Simulation summary

| Crystal | Case | Functional | Remark | Result |
|---|---|---|---|---|
| Al-W co-doped m-ZrO₂ (P21/c), 12.5 cat% Al and 6.25 cat% W | fully relaxed Zr₂₆Al₄W₂O₆₄ supercell, one special quasi-random structure | r2SCAN+rVV10 | - | crystallographic density 5.864 g/cm³; effective IR-active phonon frequency 322 cm-1 |
| amorphous In-Ga-Zn oxide (In:Ga:Zn = 3:1:1) | Ga atom (bonded to 4 O; 3.16 Å from the defect) at interstitial H (charge +1; as a hydroxyl; nearest metals In at 2.6 Å, Zn at 2.7 Å, In at 2.7 Å, Ga at 2.7 Å and In at 2.8 Å) | HSE06 on r2SCAN geometries | such values missed their lab check; a learned potential made the glass | ⁷¹Ga quadrupole coupling constant (C_Q) 18.5 MHz |